Simulation summary

Within ωB97M-V/SMD//B3LYP-D4 with no outer waters, the aqueous conversion of [Ga(C6H5O2)(H2O)4]²⁺ (octahedral, singlet, ligand bound by 1 phenolic O and 1 phenolic OH, protonated at coordinated phenolic O) to [Ga(C6H5O2)(H2O)5]²⁺ (octahedral, singlet, ligand bound by 1 phenolic O, protonated at phenolic O) (balanced by liquid water; ligand, in any protonation state: catecholate) (remark: not checked against measurements) is found to have a standard Gibbs energy difference (products − reactants) at 25 °C of 5.7 kJ mol⁻¹.
Within ωB97M-V/SMD//B3LYP-D4 with no outer waters, the aqueous conversion of [Ti(C4H3O5)(OH)(H2O)2] (distorted octahedral, singlet, ligand bound by 1 alcohol O and 2 carboxyl O) to [Ti(C4H4O5)(OH)2(H2O)] (trigonal bipyramidal, singlet, ligand bound by 1 alcohol O and 1 carboxyl O, protonated at carboxyl O) (balanced by liquid water; ligand, in any protonation state: L-malate) (remark: not checked against measurements) is found to have a standard Gibbs energy difference (products − reactants) at 25 °C of 11.4 kJ mol⁻¹.
the aqueous conversion of [In(C5H7NO4)(H2O)3]⁺ (distorted octahedral, singlet, ligand bound by 1 amine N and 2 carboxyl O) to [In(C5H8NO4)(OH)(H2O)3]⁺ (trigonal bipyramidal, singlet, ligand bound by 1 carboxyl O, protonated at amine N) (balanced by liquid water; ligand, in any protonation state: L-glutamate) was studied in LC-ωPBE-D3(BJ)/SMD//B3LYP-D4 with no outer waters (remark: not checked against measurements), where its standard Gibbs energy difference (products − reactants) at 25 °C equals 28.0 kJ mol⁻¹.
Within r²SCAN-D4/SMD//B3LYP-D4 with no outer waters, the aqueous conversion of [Zn(C7H5O2)(H2O)5]⁺ (octahedral, singlet, ligand bound by 1 carboxyl O) to [Zn(C7H5O2)(H2O)3]⁺ (trigonal bipyramidal, singlet, ligand bound by 2 carboxyl O) (balanced by liquid water; ligand, in any protonation state: benzoate) (remark: not checked against measurements) is found to have a standard Gibbs energy difference (products − reactants) at 25 °C of 12.5 kJ mol⁻¹.
Within ωB97M-V/SMD//B3LYP-D4 with 12 explicit outer waters and a learned potential's vibrations, the aqueous conversion of [Cu(C2H3N3)(H2O)2]⁺ (T-shaped, singlet, ligand bound by 1 ring N, protonated at ring N) to [Cu(C2H3N3)(H2O)3]⁺ (tetrahedral, singlet, ligand bound by 1 ring N, protonated at ring N) (balanced by liquid water; ligand, in any protonation state: 1,2,3-triazole) (remark: not checked against measurements; unsure by about 10 kJ/mol) is found to have a standard Gibbs energy difference (products − reactants) at 25 °C of 5.0 kJ mol⁻¹.
the aqueous conversion of [SiF4(OH)(H2O)]⁻ (octahedral, singlet) to [SiF4(OH)]⁻ (trigonal bipyramidal, singlet) (balanced by liquid water) was studied in ωB97M-V/SMD//B3LYP-D4 with 12 explicit outer waters and a learned potential's vibrations (remark: not checked against measurements; unsure by about 10 kJ/mol), where its standard Gibbs energy difference (products − reactants) at 25 °C equals 11.0 kJ mol⁻¹.
Within LC-ωPBE-D3(BJ)/SMD//B3LYP-D4 with no outer waters, the aqueous conversion of [Hf(NO3)(OH)(H2O)5]²⁺ (dodecahedral, singlet, ligand bound by 2 O) to [Hf(NO3)(OH)(H2O)6]²⁺ (tricapped trigonal prismatic, singlet, ligand bound by 2 O) (balanced by liquid water; ligand, in any protonation state: nitrate) (remark: not checked against measurements) is found to have a standard Gibbs energy difference (products − reactants) at 25 °C of 19.4 kJ mol⁻¹.
Within ωB97M-V/SMD//B3LYP-D4 with 12 explicit outer waters and a learned potential's vibrations, the aqueous conversion of [Ni(HO2)2(H2O)4] (octahedral, triplet, ligand bound by 2 O, protonated at O ×2) to [Ni(HO2)(H2O2)(OH)(H2O)3] (octahedral, triplet, ligand bound by 2 OH, protonated at O and coordinated O ×2) (balanced by liquid water; ligand, in any protonation state: peroxide) (remark: not checked against measurements; unsure by about 10 kJ/mol) is found to have a standard Gibbs energy difference (products − reactants) at 25 °C of 27.0 kJ mol⁻¹.
the aqueous conversion of [AlF4(H2O)2]⁻ (octahedral, singlet) to [AlF4]⁻ (tetrahedral, singlet) (balanced by liquid water) was studied in r²SCAN-D4/SMD//B3LYP-D4 with no outer waters (remark: not checked against measurements), where its standard Gibbs energy difference (products − reactants) at 25 °C equals -29.4 kJ mol⁻¹.
the aqueous conversion of [NbO2(OH)3]²⁻ (distorted trigonal bipyramidal, singlet) to [NbO3(OH)]²⁻ (tetrahedral, singlet) (balanced by liquid water) was studied in r²SCAN-D4/SMD//B3LYP-D4 with no outer waters (remark: not checked against measurements), where its standard Gibbs energy difference (products − reactants) at 25 °C equals 15.2 kJ mol⁻¹.
the aqueous conversion of [Co(CO3)(H2O)4] (distorted octahedral, quartet, ligand bound by 2 O) to [Co(CO3)(H2O)3] (trigonal bipyramidal, quartet, ligand bound by 2 O) (balanced by liquid water; ligand, in any protonation state: carbonate) was studied in PBE0-D3(BJ)/SMD//B3LYP-D4 with no outer waters (remark: not checked against measurements), where its standard Gibbs energy difference (products − reactants) at 25 °C equals 6.3 kJ mol⁻¹.
Within PBE0-D3(BJ)/SMD//B3LYP-D4 with no outer waters, the aqueous conversion of [Sb(NO3)(OH)2(H2O)2] (distorted square pyramidal, singlet, ligand bound by 1 O) to [Sb(NO3)(OH)2(H2O)] (seesaw, singlet, ligand bound by 1 O) (balanced by liquid water; ligand, in any protonation state: nitrate) (remark: not checked against measurements) is found to have a standard Gibbs energy difference (products − reactants) at 25 °C of -20.3 kJ mol⁻¹.
Within ωB97M-V/SMD//B3LYP-D4 with 12 explicit outer waters and a learned potential's vibrations, the aqueous conversion of [Ce(OH)2(H2O)5]⁺ (capped octahedral, doublet) to [Ce(OH)2(H2O)5]⁺ (capped trigonal prismatic, doublet) (remark: not checked against measurements; unsure by about 10 kJ/mol) is found to have a standard Gibbs energy difference (products − reactants) at 25 °C of 2.0 kJ mol⁻¹.
the aqueous conversion of [Cu(C2H6O7P2)(H2O)]⁻ (distorted T-shaped, singlet, ligand bound by 2 phosphoryl O, protonated at alcohol O and phosphoryl O ×2) to [Cu(C2H6O7P2)(H2O)2]⁻ (T-shaped, singlet, ligand bound by 1 phosphoryl O, protonated at alcohol O and phosphoryl O ×2) (balanced by liquid water; ligand, in any protonation state: 1-hydroxyethane-1,1-diphosphonate) was studied in ωB97M-V/SMD//B3LYP-D4 with no outer waters (remark: not checked against measurements), where its standard Gibbs energy difference (products − reactants) at 25 °C equals 13.6 kJ mol⁻¹.
the aqueous conversion of [Zr(C2H4NO2)2(OH)2(H2O)] (capped octahedral, singlet, ligand bound by 2 amine N and 2 carboxyl O) to [Zr(C2H4NO2)(C2H5NO2)(OH)3] (octahedral, singlet, ligand bound by 1 amine N and 2 carboxyl O, protonated at amine N) (balanced by liquid water; ligand, in any protonation state: glycinate) was studied in LC-ωPBE-D3(BJ)/SMD//B3LYP-D4 with no outer waters (remark: not checked against measurements), where its standard Gibbs energy difference (products − reactants) at 25 °C equals 0.2 kJ mol⁻¹.
the aqueous conversion of [Ru(N2H4)(H2O)5]³⁺ (octahedral, doublet, ligand bound by 1 amine N) to [Ru(N2H5)(OH)(H2O)4]³⁺ (octahedral, doublet, ligand bound by 1 amine N, protonated at amine N) (balanced by liquid water; ligand, in any protonation state: hydrazine) was studied in r²SCAN-D4/SMD//B3LYP-D4 with no outer waters (remark: not checked against measurements), where its standard Gibbs energy difference (products − reactants) at 25 °C equals -15.4 kJ mol⁻¹.